{"compound": "Ba₂Mg₂As₂O", "space_group": "#12", "method": "r2SCAN", "bulk modulus B0 [GPa]": 52}
{"compound": "ZrPd₆Te", "space_group": "#123", "method": "r2SCAN", "density of states at the Fermi energy [per eV per atom]": 0.52}
{"compound": "La5Bi3", "space_group": "P63/mcm", "method": "r²SCAN+rVV10", "per-atom electron population of the occupied Bi(6p) states": 3.5, "normalized first moment of the occupied Bi 6p projected density of states about EF [eV]": -2.52}
{"compound": "Hf3SnN2", "space_group": "P63/mmc", "method": "r2SCAN", "density of states at the Fermi energy [per eV per atom]": 0.24}
{"compound": "C4H14Al2N2O10P2", "space_group": "P21/c", "method": "r²SCAN+rVV10", "per-atom electron population of the occupied N(2p) states": 3.7, "nitrogen 2p band centre (filled states only, valence band top at zero) [eV]": -6.38, "per-atom electron population of the occupied H(1s) states": 0.6, "hydrogen 1s band centre (filled states only, valence band top at zero) [eV]": -5.42, "per-atom electron population of the occupied Al(3p) states": 0.7, "aluminum 3p band centre (filled states only, valence band top at zero) [eV]": -4.47}
{"compound": "La₇RhBr₁₂", "space_group": "#148", "method": "r²SCAN+rVV10", "volume [Å³ per atom]": 34.5}
{"compound": "SiTe₂", "space_group": "#14", "method": "HSE06", "calculated minimum direct energy gap [eV]": 1.83, "bandgap calculated with spin–orbit coupling (SOC) [eV]": 1.15, "calculated direct gap Eg,dir with spin-orbit coupling included [eV]": 1.80}
{"compound": "Sr2PdPtO6", "space_group": "R-3", "method": "r2SCAN", "effective mass of electrons in the (001) plane [m0]": 1.9, "electron effective mass along c [m0]": 2.9}
{"compound": "RbLi₂CuSe₂", "space_group": "#139", "method": "r²SCAN+rVV10", "calculated Eg [eV]": 2.67}
{"compound": "Rb₃LaPm₂Te₆", "space_group": "#12", "method": "r²SCAN+rVV10 shifted to the HSE06 gap", "remark": "4f levels left out", "calculated offset of the absorption onset above the band gap [eV]": 0.67, "photon energy hν at the 10 per micron onset of direct absorption [eV]": 2.82, "coefficient of direct absorption for 589 nm light [per μm]": 0.00, "theoretical maximum power conversion efficiency of a 0.5 μm thick solar cell from direct absorption [%]": 6.5}
{"compound": "SrEuCmNbO6", "space_group": "P-1", "method": "r2SCAN", "shortest Nb–O distance [Å]": 2.00, "minimum Cm–O interatomic distance [Å]": 2.32, "shortest Eu–O distance [Å]": 2.46, "shortest Sr–O distance [Å]": 2.48}
{"compound": "ordered Sr₀.₅Ca₂.₅P₂", "space_group": "#12", "method": "r²SCAN+rVV10", "shortest Ca–P distance [Å]": 2.74, "shortest Sr–P distance [Å]": 3.07}